{"formula": "Si dangling bond (backed by two Ge and one O) with added SH near the interface of HfO2/SiO2 on Si0.75Ge0.25(001) strained to Si", "case": "0.4 Å deep in Si0.75Ge0.25 from interface 4, the bottom (001) face of Si0.75Ge0.25 in contact with SiO2", "xc": "HISS", "remark": "one site in one model; shallow levels aren't counted; a lower structure may be missing", "stable charge state across the Si0.75Ge0.25 band gap [e]": 0.00}
{"formula": "Si dangling bond (backed by two O and one Si) with added OH near the interface of SiO2 on Si0.75Ge0.25(110) strained to Si", "case": "at a depth of 1.4 Å in amorphous SiO2 from interface 1", "xc": "HSE06 hybrid DFT", "remark": "one site in one model; shallow levels aren't counted; a lower structure may be missing", "stable charge state across the Si0.75Ge0.25 band gap [e]": 0.00}